- bare, unpassivated (-111) surface of the monoclinic polymorph of HfO2, surface Hf atom (bonded to 6 O, and to O of the adsorbate; 1.3 Å below the adsorbate-free surface's top heavy atom) beside intact adsorbed EtOH, surface coverage 0.76 nm⁻²: r2SCAN ΔSCF on r2SCAN+rVV10 geometries (remark: its lab check passed, but had no case like this; its calibration, in a metal, may not carry over; less sure for a transition metal in a compound) core-level Hf 4f7/2 binding energy (from the vacuum level of the adsorbate-free surface, calibrated to one measured line) 21.64 eV
- InGaZnO4 (indium gallium zinc oxide) (space group P2/m), complex formed by a Si substitutional on Ga and a Ga vacancy defect, Ga and Zn ordered in rows, charge -1, spin 1/2, about C1 symmetry, nucleus: Ga with 5 O at 1.85 to 2.20 Å, 1.89 Å from the atom with the most spin: r2SCAN on HSE06 geometries (remark: this charge is never the stable one; the isotropic part lacks core polarization; in a test radical the isotropic part was over 25% off the all-electron value) isotropic ⁶⁹Ga hyperfine coupling a -85.1 MHz, axial ⁶⁹Ga hyperfine coupling b (A∥ = a + 2b) -0.96 MHz
- pristine Ru(0001), reaction Ru(EtCp)2 → Ru(EtCp)* + EtCp* (Ru(EtCp)2 = bis(ethylcyclopentadienyl)ruthenium), at a gas pressure of 10 Pa, in a 1.01 nm² simulation cell: transition-state theory on r2SCAN+rVV10 (remark: this method missed its lab check on sticking probabilities; a higher saddle may lie on the way; a structure isn't fully relaxed; crowded by its periodic images; the adsorbed molecule has a nearly broken bond; with estimated vibrations) log10 of the prefactor of the reaction from the adsorbed state in s⁻¹ (250 °C) 13.0, log10 of the rate constant of the reaction from the adsorbed state in s⁻¹ (250 °C) -2.3
- amorphous SiO2 surface with an OH density of 4.1 nm⁻², reaction nPrCOOH → C4H7O2* + H* (by O-H scission, opening one of the surface's Si-O bonds; nPrCOOH = butanoic acid), supercell area of 1.45 nm²: HSE06-D3(BJ)//r2SCAN+rVV10 (remark: r2SCAN+rVV10 missed its lab check on barriers; one patch of a glass that a learned potential made; the slab has a lower form) activation barrier (from the adsorbed state) 1.26 eV, transition-state energy (relative to the separated reactants) -0.10 eV
- complexation equilibrium [WOCl(OH)2(H2O)2] + H⁺ + Cl⁻ ⇌ [WOCl2(OH)(H2O)2] + H2O in aqueous medium: LC-ωPBE-D3(BJ)/SMD//B3LYP-D4 with no outer waters and a literature proton hydration energy (remark: not checked against measurements, and ωB97M-V/SMD's mean absolute error on binding constants is 8.1 log units) log10 of the equilibrium constant at 25 °C 8.1
- gas-phase reaction Zr(vinyl)Cl3 → ZrCl3 + vinyl: a collision-limit estimate on PBE0-D3(BJ) (remark: not checked against measurements) log10 of an upper bound on the high-pressure rate constant in s⁻¹ (200 °C) -16.9, log10 of an upper bound on the high-pressure rate constant in s⁻¹ (300 °C) -10.8, log10 of an upper bound on the high-pressure rate constant in s⁻¹ (400 °C) -6.5
- amorphous Si3N4 surface with 4.3 NH2 and 4.3 NH groups per nm², N atom (bonded to 2 H and N; donating an H bond to N) of intact adsorbed N2H4, surface coverage 0.86 nm⁻²: HSE06 ΔSCF on r2SCAN+rVV10 geometries (remark: not checked against measurements; one small patch, and a learned potential made the glass; the surface is metastable, as it has a lower form) core-level N 1s binding-energy shift (relative to N bonded to 2 H and N in gaseous N2H4) -1.44 eV
- bare Mo(110) surface, surface Mo atom (bonded to 10 Mo, and to 2 C and Mo of the adsorbate; 0.1 Å above the adsorbate-free surface's top heavy atom) beside intact adsorbed Mo(CO)6, surface coverage 0.89 nm⁻²: PBEsol ΔSCF on r2SCAN+rVV10 geometries (remark: its lab check passed, but had no case like this; partly dissociated, with a bond stretched by over 18%) core-level Mo 3d5/2 binding energy (from the Fermi level, calibrated to one measured line) 227.91 eV, core-level Mo 3d5/2 binding-energy shift (relative to the substrate's own line) 0.01 eV
- amorphous Ga2O3, O atom (neighbours Ga at 1.84 Å (which has 4 O), Ga at 1.87 Å (4 O), Ga at 2.01 Å (5 O)), melt-quench model no. 4, without defects: LAK ΔSCF on r2SCAN geometries (remark: not checked against measurements; a learned potential made the glass) core-level O 1s binding-energy shift (relative to its element's mean in the defect-free film) 0.15 eV
- clean Si(001)-2×1 with rebonded SB steps, reaction C2H4(g) → C2H4* (addition to dangling bonds; one C atom bonds to each site) at the two atoms of the upper terrace's last dimer (bare Si and bare Si), 4.73 nm² cell: HSE06-D3(BJ)//r2SCAN+rVV10 (remark: not checked against measurements; the steps were kept buckled, though a level form with spins is lower in some methods) adsorption energy before reaction (negative if bound) -0.70 eV, reaction energy (from the separated reactants to the product) -2.36 eV
- monoclinic ZrO2 (space group P21/c), Hg on Zr's site, net spin 1 μB at charge -1 and 0 μB at charge -2: HSE06 hybrid DFT (remark: one charge is never the lowest (negative U); such barriers missed their lab check, and real ones can be far lower) classical capture barrier from the configuration-coordinate curves (electron capture at charge -1) 2.11 eV
- dissociative electron attachment to gas-phase YO(OH) forming OH⁻ and YO: PBE0-D3(BJ)//ωB97X-D3(BJ) (remark: not checked against measurements) thermochemical threshold energy at 0 K 2.88 eV